Simulation summary

## lime (calcia), (110) surface plane, 3.4 Å thick
DFT-PBE results
mean nearest-neighbour (NN) spacing: 2.160 Å
geometric slab thickness excluding atomic radii: 1.377 Å
shortest interatomic distance d$_{min}$: 2.160 Å

## Mg3Zn2CdTe6 in P31m
DFT-PBEsol results
bulk elastic modulus: 41 GPa

## Li$_{2}$AgCl$_{3}$ in Immm, #71, point defect Cl$_{\mathrm{i}}$ (q = 0), 30-atom supercell, elemental reference states
SevenNet-l3i5+D3(BJ) (machine-learned potential) results
defect formation enthalpy ΔH$_{f}$: 0.53 eV

## AuBiAsBr in R3m, #160, two-dimensional (2D) nanosheet, 2-layer-thick film
PBE+D3(BJ) results
mean nearest-neighbour (NN) spacing: 2.804 Å
thickness d from the bottommost to the topmost atom: 10.74 Å
average interlayer distance d: 6.719 Å

## Cu5Zn in P-3m1, (10-10) surface, 4.4 Å film
DFT-PBEsol results
WF: 4.59 eV

## CoNi4Si10 in Immm, Zn substituting for Ni (site 2 of 2), 1 in 8
PW91 results
density of electronic states g(E) within roughly 0.4 eV on either side of the Fermi level: 0.279 states/eV per atom

## ordered In$_{0.5}$Ga$_{0.5}$As in P3m1, #156, point defect Ge$_{\mathrm{As}}$ (next to 1 Ga and 3 In), substituted fraction x = 1/18
DFT-PBEsol results
remark: doubtful
net spin magnetisation per cell: 0.498 μ_B
highest spin magnetic moment among all atomic sites: 0.070 μ_B

## Bi$_{3}$SbSeTe$_{5}$ in Pm, #6, two-dimensional (2D) nanosheet, 1L
HSE06@PBE results
computed direct band gap: 1.673 eV

## InGa3O6 in R3
DFT (LDA) results
computed max. energy gap near E$_{F}$: 2.007 eV
computed highest occupied to lowest unoccupied eigenvalue gap: 2.007 eV
experiment: (In0.25Ga0.75)2O3 (alloy): band gap 4.55 eV (PLD film)

## GaAl$_{2}$N$_{3}$ in P-3m1, #164, (11-20) surface plane, 4.4 Å thick
DFT-r2SCAN results
mean nearest-neighbour (NN) spacing: 1.987 Å
geometric slab thickness excluding atomic radii: 2.943 Å
shortest interatomic distance d$_{min}$: 1.951 Å

## CuBiOTe in P4/nmm, Ni substituting for Cu, 1 in 8
DFT-PBE results
density of electronic states g(E) within roughly 0.4 eV on either side of the Fermi level: 0.235 states/eV per atom

## LaSc$_{2}$S$_{3}$ in Immm, #71
SCAN results
remark: doubtful: it includes the strain energy of another functional's geometry
E$_{form}$: -2.14 eV per atom

## Li$_{2}$AgP in P6$_{3}$/mmc, #194, (0001) surface plane, 3.8 Å thick
DFT-r2SCAN results
computed bandgap energy: 0.29 eV

## In4Ga2Al3Sb3As6 in Cm
DFT-PBEsol results
E$_{form}$: -0.18 eV per atom

## zinc-blende aluminium phosphide
PET-OMat-S (machine-learned potential) results
longitudinal sound velocity v$_{l}$ (polycrystalline): 7.945 km/s
shear sound speed (polycrystalline): 4.543 km/s
elastic Debye temperature θ$_{D}$: 545.7 K
experiment: Debye temperature 687 K (300 K)

## alpha-CsReO4 in I41/amd, (001) surface, 11.0 Å film
DFT-PBEsol results
ionization energy: 7.45 eV

## Ta$_{2}$ZnS$_{4}$ in P-3m1, #164, point defect Cd$_{\mathrm{Zn}}$, substituted fraction x = 1/4
vdW-DF results
remark: doubtful: it includes the strain energy of another functional's geometry
substitution energy E$_{sub}$: 0.57 eV

## PbCl2 in Fm-3m, (110) surface, 9.8 Å film
DFT-PBEsol results
electron affinity: 3.35 eV

## HfZrSe$_{2}$Te$_{2}$ in P3m1, #156, point defect V$_{\mathrm{Hf}}$ (q = 0), simulation box of 24 atoms
DFT-PBE results
remark: doubtful: the cell, or its vacuum, may be too small for this result
density of electronic states g(E) within roughly 0.4 eV on either side of the Fermi level: 0.272 states/eV per atom

## orthorhombic tungsten telluride, point defect I$_{\mathrm{Te}}$ (site 1 of 4), 12.5% I-doped
PBE+D3(BJ) results
density of electronic states g(E) within roughly 0.4 eV on either side of the Fermi level: 0.305 states/eV per atom

## Na$_{2}$ReIBr$_{5}$, two-dimensional (2D) nanosheet
DFT-HSE06 results
highest spin magnetic moment among all atomic sites: 2.655 μ_B

## WMoS$_{2}$Se$_{2}$ in P-3m1, #164, point defect Fe$_{\mathrm{W}}$, substituted fraction x = 1/6
vdW-DF-C09 results
remark: doubtful: it includes the strain energy of another functional's geometry
substitution energy E$_{sub}$: 2.38 eV

## InGaAsBi in R3m, #160, (11-20) surface plane, 13.2 Å thick
DFT-PBEsol results
ionization energy: 4.39 eV

## Sn2SiGe3 in P3m1, (11-20) surface, 6.4 Å film, hydrogen-capped
DFT-PBE results
nucleus-to-nucleus film thickness excluding hydrogen atoms: 4.378 Å
shortest distance between non-H atoms: 2.437 Å